Computed values

[MACE-MPA-0 (machine-learned potential)] O3PbZn (R-3, no. 148): ΔE vs. R3c order = 21.27 meV per atom